formula	space group	system	theory	remark	surface energy γ [J/m2]
Sc₄PdCu₂Ga	R3̄m	(101̄0) facet, 4.0 Å thick film	PET-OMat-S (machine-learned potential)	-	1.33
InGaPSb	P3m1	(112̄0) facet, 6.3 Å thick film	PBEsol+D3(BJ)	doubtful: it includes the strain energy of another functional's geometry	0.62
Co2PdNi	I-4m2	(100) surface, 7.3 Å film	r²SCAN	-	2.22
CrNi₅	P4/mmm	(110) facet, 8.6 Å thick film	r2SCAN+rVV10	doubtful: the cells may be in different spin or electronic states, so their differences needn't come from the stated change	2.82
SnGe₄S₄Te	R3m	(112̄0) facet, 7.8 Å thick film	PET-OMAD-S (machine-learned potential)	-	0.25
RhAuIn₄	P4/mmm	(101) facet, 7.4 Å thick film	HSE	doubtful: it includes the strain energy of another functional's geometry	0.78
Ru₅RhPt₂	P3m1	(112̄0) facet, 6.8 Å thick film	GGA-PBEsol	-	3.25
In₄GaP₄As	I4̄m2	(100) facet, 6.2 Å thick film	GGA-PBEsol	-	0.72